{"formula": "AlTi₄N₃", "sg": "P6₃/mmc, no. 194", "case": "at a temperature of 600 K", "xc": "r2SCAN", "median group speed of heat-carrying modes in the direction of poorest heat conduction [km/s]": 3.2, "median lifetime of phonons carrying heat along the worst-conducting direction [ps]": 7.4}
{"formula": "Ni3PtO2(BO3)2", "sg": "C2/m", "case": "at 300 K", "xc": "r2SCAN+U", "median group speed of heat-carrying modes in the direction of best heat conduction [km/s]": 2.6, "κ-weighted median phonon lifetime for transport along the most conductive direction [ps]": 16}
{"formula": "Au2TeS", "sg": "Cm", "case": "at 300 K", "xc": "r2SCAN+rVV10", "median group speed of heat-carrying modes in the direction of poorest heat conduction [km/s]": 0.66, "median lifetime of phonons carrying heat along the worst-conducting direction [ps]": 25}
{"formula": "tetragonal spinel CdMn₂O₄", "case": "at a temperature of 600 K", "xc": "r2SCAN+U", "median group speed of heat-carrying modes in the direction of best heat conduction [km/s]": 2.3, "κ-weighted median phonon lifetime for transport along the most conductive direction [ps]": 3.3}
{"formula": "CaInAlS₄", "sg": "Cmcm, no. 63", "case": "at a temperature of 600 K", "xc": "r2SCAN", "median group speed of heat-carrying modes in the direction of poorest heat conduction [km/s]": 2.1, "median lifetime of phonons carrying heat along the worst-conducting direction [ps]": 6.1}
{"formula": "AlSe", "sg": "P6₃mc, no. 186", "case": "at a temperature of 300 K", "xc": "r2SCAN+rVV10", "median group speed of heat-carrying modes in the direction of best heat conduction [km/s]": 2.1, "κ-weighted median phonon lifetime for transport along the most conductive direction [ps]": 37}
{"formula": "HfS3", "sg": "P21/m", "case": "at 600 K", "xc": "r2SCAN+rVV10", "median group speed of heat-carrying modes in the direction of best heat conduction [km/s]": 2.5, "κ-weighted median phonon lifetime for transport along the most conductive direction [ps]": 14}
{"formula": "La₂CuAlS₅", "sg": "Cmc2₁, no. 36", "case": "at a temperature of 600 K", "xc": "r2SCAN", "median group speed of heat-carrying modes in the direction of best heat conduction [km/s]": 1.7, "κ-weighted median phonon lifetime for transport along the most conductive direction [ps]": 2.0}
{"formula": "Sr₂ZnSbP", "sg": "Cmc2₁, no. 36", "case": "at a temperature of 600 K", "xc": "r2SCAN+rVV10", "median group speed of heat-carrying modes in the direction of poorest heat conduction [km/s]": 1.7, "median lifetime of phonons carrying heat along the worst-conducting direction [ps]": 10}
{"formula": "BaGeN₂", "sg": "Cmce, no. 64", "case": "at a temperature of 300 K", "xc": "r2SCAN", "median group speed of heat-carrying modes in the direction of best heat conduction [km/s]": 2.0, "κ-weighted median phonon lifetime for transport along the most conductive direction [ps]": 7.2}
{"formula": "KPt₂S₃", "sg": "R3̄m, no. 166", "case": "at a temperature of 600 K", "xc": "r2SCAN", "median group speed of heat-carrying modes in the direction of poorest heat conduction [km/s]": 1.0, "median lifetime of phonons carrying heat along the worst-conducting direction [ps]": 8.7}
{"formula": "BaGeSiS₄", "sg": "P2₁/m, no. 11", "case": "at a temperature of 300 K", "xc": "r2SCAN+rVV10", "median group speed of heat-carrying modes in the direction of best heat conduction [km/s]": 1.8, "κ-weighted median phonon lifetime for transport along the most conductive direction [ps]": 9.7}